DFT results

[DFT-r2SCAN] tetragonal Re2Rh2IrAl4 (I4/mmm, No. 139), treated as non-magnetic: shear modulus = 135 GPa, Young's modulus = 343 GPa
[DFT-r2SCAN] Y3FeC2 (Pmmm): volume = 18.6 Å³ per atom
[DFT-r2SCAN] tetragonal Ir5In12 (P4/mmm, No. 123): net moment = 0.00 μB per atom
[r2SCAN+rVV10] orthorhombic RbTlPbTe3 (Cmcm, No. 63): shear modulus = 10.9 GPa, Young's modulus = 27.2 GPa
[DFT-r2SCAN] tetragonal BaMnCuAs2 (P4/nmm, No. 129): volume = 22.2 Å³ per atom
[DFT-PBE] orthorhombic WCr3B4 (Imm2, No. 44), treated as non-magnetic: volume = 8.9 Å³ per atom
[DFT-r2SCAN] PbGeF8 (R-3): volume = 12.1 Å³ per atom
[DFT-r2SCAN] rhombohedral TlLaO3 (R-3, No. 148): net moment = 0.00 μB per atom